Calculated properties

Ga2In2IrSr (space group Pmma)
functional: PET-OMat-S (machine-learned potential)
shear modulus (Hill average): 38.08 GPa
Young's modulus (Hill average): 95.07 GPa
Poisson's ratio (Hill average): 0.248
longitudinal speed of sound in a polycrystal: 3.758 km/s
transverse speed of sound in a polycrystal: 2.175 km/s
elastic Debye temperature: 255.3 K

AuLa5Sn2 (space group Pbam)
functional: PET-MAD-S 1.6 (machine-learned potential)
shear modulus (Hill average): 19.55 GPa
Young's modulus (Hill average): 51.79 GPa
Poisson's ratio (Hill average): 0.325

As3BiHf4Sc4 (space group I4mm)
functional: PET-OMAD-S (machine-learned potential)
shear modulus (Hill average): 38.67 GPa
Young's modulus (Hill average): 102.4 GPa
highest zone-centre vibration of the computed cell: 246.1 cm⁻¹
energy of mixing from ScHfBi and ScHfAs in the P4/nmm structure: 31.13 meV/atom
Poisson's ratio (Hill average): 0.324
longitudinal speed of sound in a polycrystal: 4.060 km/s

Rb2Li2SeTe (space group P4mm)
functional: r2SCAN
shear modulus (Hill average): 11.87 GPa
Young's modulus (Hill average): 30.09 GPa
elastic constant C11: 41.70 GPa
elastic constant C12: 9.93 GPa
elastic constant C13: 14.39 GPa
elastic constant C33: 33.81 GPa

SrCaSi (space group P4/nmm)
functional: r2SCAN
remark: doubtful: the differences between the cells may be largely numerical noise or rounding
shear modulus (Hill average): 20.80 GPa
Young's modulus (Hill average): 52.01 GPa
elastic constant C44: 17.94 GPa

HfInIr (space group P-62m)
functional: PET-MAD-S 1.6 (machine-learned potential)
shear modulus (Hill average): 64.72 GPa
Young's modulus (Hill average): 170.1 GPa
elastic constant C11: 265.7 GPa
elastic constant C12: 145.5 GPa
elastic constant C13: 123.0 GPa
elastic constant C33: 149.3 GPa

GeN2Zn (space group R3m)
functional: PET-MAD-S 1.6 (machine-learned potential)
shear modulus (Hill average): 88.45 GPa
Young's modulus (Hill average): 224.0 GPa
elastic constant C11: 304.2 GPa
elastic constant C12: 107.7 GPa
elastic constant C13: 71.25 GPa
elastic constant C33: 327.4 GPa

Cu5Sb (space group C2/m)
functional: SevenNet-0 (machine-learned potential)
shear modulus (Hill average): 25.29 GPa
Young's modulus (Hill average): 71.05 GPa
Poisson's ratio (Hill average): 0.405
longitudinal speed of sound in a polycrystal: 4.208 km/s
transverse speed of sound in a polycrystal: 1.684 km/s
elastic Debye temperature: 237.7 K

BaP2Sb (space group C2/m)
functional: MACE-MPA-0 (machine-learned potential)
shear modulus (Hill average): 15.64 GPa
Young's modulus (Hill average): 40.29 GPa
highest zone-centre vibration of the computed cell: 307.2 cm⁻¹
Poisson's ratio (Hill average): 0.288
longitudinal speed of sound in a polycrystal: 3.335 km/s
transverse speed of sound in a polycrystal: 1.821 km/s

Ga2Ta3Zr (space group Fmm2)
functional: PET-OMAD-S (machine-learned potential)
shear modulus (Hill average): 90.06 GPa
Young's modulus (Hill average): 226.8 GPa
Poisson's ratio (Hill average): 0.259
longitudinal speed of sound in a polycrystal: 4.724 km/s
transverse speed of sound in a polycrystal: 2.693 km/s
elastic Debye temperature: 344.9 K

GaO3V (space group Cmcm)
functional: MACE-MPA-0 (machine-learned potential)
remark: not the ground state
shear modulus (Hill average): 49.72 GPa
Young's modulus (Hill average): 135.0 GPa
Poisson's ratio (Hill average): 0.358
longitudinal speed of sound in a polycrystal: 6.500 km/s
transverse speed of sound in a polycrystal: 3.058 km/s
elastic Debye temperature: 467.4 K

Cu2InPd3 (space group Cmmm)
functional: SevenNet-l3i5 (machine-learned potential)
remark: doubtful: it relaxed to a cell whose proportions differ from the given one's by over 8%
shear modulus (Hill average): 23.87 GPa
Young's modulus (Hill average): 67.54 GPa
Poisson's ratio (Hill average): 0.415
longitudinal speed of sound in a polycrystal: 3.982 km/s
transverse speed of sound in a polycrystal: 1.520 km/s
elastic Debye temperature: 208.0 K